Within LAK on r2SCAN geometries, a Zn atom (bonded to 5 O at 2.02 to 2.27 Å) in amorphous oxide of In and Zn in the atomic ratio 1:5 (quenched sample no. 5, free of defects) (remark: such values missed their lab check; a learned potential made the glass) is found to have a ⁶⁷Zn quadrupole coupling C_Q (eQV_zz/h) of -15.0 MHz.

Within r2SCAN meta-GGA, a Zn atom (bonded to 4 O; 2.29 Å from the defect) at interstitial H (charge -1; as a hydroxyl; nearest metals Zn at 2.3 Å, Zn at 2.3 Å, Zn at 2.4 Å, Zn at 2.6 Å and Zn at 2.9 Å) in amorphous Ga-Zn oxide (Ga:Zn = 1:5) (remark: such values missed their lab check; a learned potential made the glass; it may ionize in a larger cell; metals trap two of the electrons, and in HSE06 such forms are almost never as stable as charge +1; includes a lasting rearrangement of the glass) is found to have a ⁶⁷Zn quadrupole coupling C_Q (eQV_zz/h) of -16.3 MHz and a quadrupole asymmetry parameter η of 0.78.